crystal; space group; functional; result
Mg3Ba2F10; C2/m; r²SCAN; "electronic permittivity 2.24; lowest optical vibration at Γ 52 cm⁻¹; highest vibration at Γ, with the longitudinal shift 570 cm⁻¹"
Bi24B2O39; P1; r²SCANh; "electronic permittivity 5.18; lowest optical vibration at Γ 25 cm⁻¹; highest vibration at Γ, with the longitudinal shift 929 cm⁻¹"
MgBeSn2P4; I-4; r²SCANh; "electronic permittivity 8.66; lowest optical vibration at Γ 98 cm⁻¹; highest vibration at Γ, with the longitudinal shift 539 cm⁻¹"
yttrium indium oxide; Pnma; HSE06; "electronic permittivity 4.01; lowest optical vibration at Γ 55 cm⁻¹; highest vibration at Γ, with the longitudinal shift 671 cm⁻¹"
LiInSn2Se6; Cc; HSEsol; "electronic permittivity 5.59; lowest optical vibration at Γ 30 cm⁻¹; highest vibration at Γ, with the longitudinal shift 281 cm⁻¹"
calcium orthostannate; Cmce; HSE06; "electronic permittivity 3.44; lowest optical vibration at Γ -133 cm⁻¹; highest vibration at Γ, with the longitudinal shift 759 cm⁻¹"
ScCu3S3; R-3; r²SCAN; "electronic permittivity 10.50; lowest optical vibration at Γ 79 cm⁻¹; highest vibration at Γ, with the longitudinal shift 340 cm⁻¹; mean frequency of the polar vibrations 200 cm⁻¹"
VKTeO6; P-31c; r²SCAN; "electronic permittivity 3.95; lowest optical vibration -73 cm⁻¹; highest vibration at Γ, with the longitudinal shift 732 cm⁻¹"
ε-silver vanadium oxide; C2/m; HSE06; "electronic permittivity 5.06; lowest optical vibration at Γ 49 cm⁻¹; highest vibration at Γ, with the longitudinal shift 1076 cm⁻¹"
In3CuSb2Te2; P-4m2; HSEsol; "electronic permittivity 11.73; lowest optical vibration at Γ 39 cm⁻¹; highest vibration at Γ, with the longitudinal shift 199 cm⁻¹"
calcium ferrite-type CaAl2O4; Pnma; r²SCAN; "electronic permittivity 3.34; lowest optical vibration 148 cm⁻¹; highest vibration at Γ, with the longitudinal shift 814 cm⁻¹; polar coupling factor 1/ε∞ − 1/ε0 0.210"
defect chalcopyrite cadmium indium telluride; I-4; r²SCAN; electronic permittivity 8.45
TaAg3Se4; P-43m; r²SCAN; electronic permittivity 5.17
Ti4Sr3RaO12; P4/mmm; r²SCANh; "electronic permittivity 5.35; lowest optical vibration at Γ -179 cm⁻¹; highest vibration at Γ, with the longitudinal shift 802 cm⁻¹"
Sn2Sr3O7; Cmcm; r²SCANh; "electronic permittivity 3.60; lowest optical vibration at Γ -53 cm⁻¹; highest vibration at Γ, with the longitudinal shift 788 cm⁻¹"
NaYP4O12; C2/c; r²SCAN; electronic permittivity 2.64
Tl3F5; Pnma; r²SCAN0; "electronic permittivity 3.17; lowest optical vibration at Γ 13 cm⁻¹; highest vibration at Γ, with the longitudinal shift 452 cm⁻¹"
HfSrGeO5; C2/c; r²SCAN; "electronic permittivity 3.51; lowest optical vibration at Γ 54 cm⁻¹; highest vibration at Γ, with the longitudinal shift 867 cm⁻¹; lowest polar vibration 54 cm⁻¹; static birefringence 1.349"
BiScO3; C2/c; r²SCANh; "electronic permittivity 4.96; lowest optical vibration at Γ 54 cm⁻¹; highest vibration at Γ, with the longitudinal shift 672 cm⁻¹"
As2Te2Se; R-3m; r²SCAN; electronic permittivity 32.89
Zr2HgO5; Cmcm; HSE06; "electronic permittivity 4.15; lowest optical vibration at Γ -16 cm⁻¹; highest vibration at Γ, with the longitudinal shift 776 cm⁻¹"
barium hexatitanate; P-1; r²SCANh; "electronic permittivity 5.24; lowest optical vibration at Γ 77 cm⁻¹; highest vibration at Γ, with the longitudinal shift 883 cm⁻¹"
AlInZnO4; Cmcm; r²SCANh; "electronic permittivity 3.52; lowest optical vibration at Γ 81 cm⁻¹; highest vibration at Γ, with the longitudinal shift 877 cm⁻¹"
Nb4AgRbP2S20; P1; HSEsol; "electronic permittivity 5.12; lowest optical vibration at Γ 25 cm⁻¹; highest vibration at Γ, with the longitudinal shift 641 cm⁻¹"